DFT results

monoclinic Rb2AsGeH (P21/m), in the Rb2AsSnH lattice / r2SCAN / bulk modulus: 12 GPa
NiCo (Pmma), at 9 GPa / PBEsol+DMFT / maximum long-time d-shell magnetic moment in the paramagnetic phase: 0.930 Bohr magnetons / maximum instantaneous local moment of a d shell: 1.634 Bohr magnetons / effective mass enhancement: 2.290
cubic Ti6Ga2Se (Fm-3m) / PBEsol / volume per atom: 17.3 Å³ per atom
trigonal HfZrFe4 (P-3m1) / r2SCAN / volume per atom: 14.8 Å³ per atom
In2Al5As4Sb3 (R3m) / PET-OMat-S (machine-learned potential) (remark: without LO-TO splitting) / highest phonon wavenumber at q = 0 (without LO–TO splitting): 358 1/cm
elpasolite Cs2NaInCl6 / PET-OMat-S (machine-learned potential) / Voigt–Reuss–Hill shear modulus: 10.38 GPa / E_VRH: 26.16 GPa / single-crystal elastic constant C11: 33.45 GPa / single-crystal elastic constant C12: 10.46 GPa / single-crystal elastic constant C44: 9.70 GPa / VRH Poisson's ratio: 0.260
monoclinic Zr3TiCo4Ge4 (Pm), +2.4% uniaxial deformation along [100] / PBEsol / volume per atom: 14.8 Å³ per atom
rhombohedral RbIF6 (R-3m) / r2SCAN / volume per atom: 18.3 Å³ per atom
Ca2FeTaO6 (P4/mmm) / MACE-MPA-0 (machine-learned potential) / volume per atom: 12.6 Å³ per atom
hexagonal NbMo3Co3 (P-6m2), -2.25% [11-20] uniaxial strain, lateral dimensions fixed / r2SCAN / density of states within about 0.2 eV of the Fermi energy: 0.875 states/eV per atom / strain energy: 9.830 meV atom⁻¹ / uniaxial stress (tension positive): -11.04 GPa
hexagonal MnNi6Cd (P-6m2) / r2SCAN / volumetric mass density: 8.972 g/cm3 / mean nearest-neighbor separation: 2.502 Å / a-axis length: 5.177 Å / c-axis lattice parameter: 4.143 Å / ⟨d⟩ from the Cd site to its 12 NNs: 2.598 Å
orthorhombic Lu4CS3 (Cmmm) / BLYP (remark: doubtful: it includes the strain energy of another functional's geometry) / formation energy: -1.73 eV atom⁻¹
rhombohedral Ag2SnCl6 (R-3), (0001)-plane biaxial strain: -3%, cell clamped out of plane / HSE06+D3(BJ) / calculated minimum direct band gap: 3.302 eV
tetragonal CaCdMo2O8 (I-4) / SevenNet-l3i5 (machine-learned potential) / bulk modulus: 80 GPa
tetragonal Ca2LiZn3Al4 (P-4m2) / rVV10+SOC (remark: doubtful: it includes the strain energy of another functional's geometry) / formation energy: -0.24 eV atom⁻¹
monoclinic Cs2Rb2AgAuP2 (C2), +1.2% [010]/[100] shear strain / r2SCAN / effective mass of electrons: 0.47 m_e